Calculated properties

## an extra Mn atom in amorphous Si3N4, charge 0, mean over cells' lowest sites
r2SCAN results
remark: a learned potential made the glass; the guest binds to a flaw of the glass in some cells
electrons lost by Mn according to Bader charge analysis: 1.20 e
total magnetic moment: 4.5 μ_B